DFT results

Q: What does r2SCAN meta-GGA give for monoclinic La2Rh2Zn3 in C2/m, No. 12?
A: The unscreened plasma energy of the conduction electrons is 3.35 eV, the minimum unscreened plasma energy over polarizations is 2.78 eV, the first (lowest) plasmon energy is 12.46 eV, the opaque-surface solar absorptance α_sol is 45 %, the daylight transmittance of a 10 nm film is 25 % and the width of the energy range where the principal components of Re ε differ in sign is 0.00 eV.

Q: What does r2SCAN meta-GGA give for orthorhombic V12Au3Al in Pmmm, No. 47?
A: The DOS at EF with SOC is 1.01 per eV per atom.

Q: What does r²SCAN shifted to the HSE06 gap + SOC give for orthorhombic LuSAt in Pmmn, No. 59?
A: The na(589 nm) is 2.68, the nb(589 nm) is 2.40 and the n (E ∥ c, λ = 589 nm) is 2.46.

Q: What does r2SCAN meta-GGA give for Ca2HgF6 in Immm?
A: The average partial charge on calcium by Bader partitioning is 1.70 e, the average partial charge on mercury by Bader partitioning is 1.37 e and the average partial charge on fluorine by Bader partitioning is -0.79 e.

Task: estimate the r2SCAN meta-GGA result for monoclinic YBiO3 in C2/m, No. 12.
Answer: ΔE(VB1–VB2) 0.29 eV

Task: estimate the r2SCAN meta-GGA result for Co2Ni in Immm.
Answer: width of the energy range where the principal components of Re ε differ in sign 0.00 eV and average interband ε₂ between 800 and 2500 nm 39

Q: What does r²SCAN+U give for orthorhombic CdNp2F11 in Ibam, No. 72?
A: The magnetic moment is 0.36 μB/atom.

Task: estimate the r2SCAN meta-GGA result for tetragonal MnNi6In in P4/mmm, No. 123.
Answer: 400–700 nm absorption cross section per volume of a sphere in water in the small-particle limit 15 μm²/μm³ and 700–1350 nm absorption cross section per volume of a sphere in water in the small-particle limit 4.6 μm²/μm³